Crystal; Symmetry; System; Functional; Remark; Result
4H-SiC; P63mc; -1.5% biaxial strain in the (11-20) plane, other dimensions held; MEAM (force field); -; "energy relative to the unstrained cell 8.408 meV/atom; mean in-plane stress, positive in tension -8.914 GPa"
ordered Sn0.25Si0.25Ge0.5; P-4m2, tetragonal; biaxially strained by -0.75% in the (001) plane; r2SCAN meta-GGA; -; "energy relative to the unstrained cell 1.147 meV/atom; mean in-plane stress, positive in tension -0.904 GPa"
Ba2LaTaO6; R-3; +1.6% uniaxial strain along [1-100]; r2SCAN-L; doubtful: a reported test of magnetic order or of stability may not show what is said of it; energy relative to the unstrained cell 0.334 meV/atom
wurtzite boron arsenide; -; biaxially strained by +1% in the (10-10) plane; r2SCAN meta-GGA; -; "energy relative to the unstrained cell 3.103 meV/atom; mean in-plane stress, positive in tension 3.646 GPa"
LiO (lithium peroxide); P4_2/mnm, tetragonal; biaxially strained by -1% in the (001) plane; PET-MAD-S 1.6 (machine-learned potential); -; "energy relative to the unstrained cell 0.365 meV/atom; mean in-plane stress, positive in tension -0.604 GPa"
GaBNP; P3m1, trigonal; biaxially strained by -1.5% in the (10-10) plane; DFT (PBEsol); -; "energy relative to the unstrained cell 7.564 meV/atom; mean in-plane stress, positive in tension -6.704 GPa"
half-Heusler TaIrGe; -; biaxially strained by +1% in the (110) plane; r2SCAN meta-GGA; -; "energy relative to the unstrained cell 3.887 meV/atom; mean in-plane stress, positive in tension 3.431 GPa"
antifluorite lithium oxide; -; biaxially strained by +2.4% in the (110) plane; r2SCAN+D3(BJ)-ATM; -; "energy relative to the unstrained cell 5.739 meV/atom; mean in-plane stress, positive in tension 4.689 GPa"
Li4OBr2; I4/mmm, tetragonal; uniaxial [110] strain of +2.25%, laterally clamped; r2SCAN meta-GGA; -; "energy relative to the unstrained cell 1.784 meV/atom; uniaxial stress, positive in tension 1.647 GPa"
Ga2At3; I4_1/amd, tetragonal; biaxially strained by +1.5% in the (110) plane; HSE06 hybrid DFT; -; "energy relative to the unstrained cell 1.261 meV/atom; mean in-plane stress, positive in tension 0.347 GPa"
gamma-germanium nitride; -; uniaxial [111] strain of +3%, laterally clamped; PBEsol+D3(BJ); -; "energy relative to the unstrained cell 14.09 meV/atom; uniaxial stress, positive in tension 15.41 GPa"
GeSb2Se2Te2; R-3m, rhombohedral; biaxially strained by +1% in the (10-10) plane; PET-OMat-S (machine-learned potential); -; "energy relative to the unstrained cell 1.267 meV/atom; mean in-plane stress, positive in tension 0.724 GPa"
TiSiO4; I-4; +2% biaxial strain in the (001) plane; SevenNet-0 (machine-learned potential); -; "energy relative to the unstrained cell 4.164 meV/atom; mean in-plane stress, positive in tension 1.603 GPa"
CdBe7S5Se3; P3m1; +1.5% biaxial strain in the (0001) plane; DFT (PBEsol); -; "energy relative to the unstrained cell 4.032 meV/atom; mean in-plane stress, positive in tension 2.574 GPa"
K2YO6I; Fm-3m, cubic; biaxially strained by +3% in the (001) plane; r2SCAN+rVV10; -; "energy relative to the unstrained cell 20.88 meV/atom; mean in-plane stress, positive in tension 7.983 GPa"
lime (calcium oxide); -; +0.8% strain applied along the [110] axis; rigid-ion Morse (force field); -; "energy relative to the unstrained cell 0.376 meV/atom; uniaxial stress, positive in tension 1.107 GPa"
HfZrTiS6; P3m1, trigonal; +1.5% strain applied along the [11-20] axis; r2SCAN+D3(BJ); -; "energy relative to the unstrained cell 2.050 meV/atom; uniaxial stress, positive in tension 2.024 GPa"
Mg5ZnO6; P-6m2, hexagonal; biaxially strained by +1% in the (11-20) plane; r2SCAN meta-GGA; -; "energy relative to the unstrained cell 1.172 meV/atom; mean in-plane stress, positive in tension 1.954 GPa"
PbCl2 (lead chloride); P2_1/m, monoclinic; biaxially strained by +1% in the (100) plane; r2SCAN meta-GGA; -; "energy relative to the unstrained cell 0.596 meV/atom; mean in-plane stress, positive in tension 0.310 GPa"
ceria (CeO2); -; biaxially strained by +0.5% in the (111) plane; DFT (PBEsol); -; "energy relative to the unstrained cell 0.392 meV/atom; mean in-plane stress, positive in tension 1.238 GPa"
MgLaCu2; Fm-3m, cubic; biaxially strained by +3.6% in the (111) plane; r2SCAN-L; doubtful; energy relative to the unstrained cell 5.525 meV/atom
MgSnO2; I4mm, tetragonal; biaxially strained by +0.5% in the (100) plane; DFT-LDA; -; "energy relative to the unstrained cell 0.080 meV/atom; mean in-plane stress, positive in tension 0.268 GPa"
RbO2Cl; Cmcm, orthorhombic; under biaxial strain of +1% in the (001) plane, other dimensions fixed; SevenNet-0 (machine-learned potential); doubtful: it relaxed to a cell whose proportions differ from the given one's by over 8%; "energy relative to the unstrained cell 0.422 meV/atom; mean in-plane stress, positive in tension 0.299 GPa"
L12 CoPt3; -; shear strain of +2.4% between the [110] and [001] directions; PET-OMat-S (machine-learned potential); -; "energy relative to the unstrained cell 2.690 meV/atom; shear stress 2.445 GPa"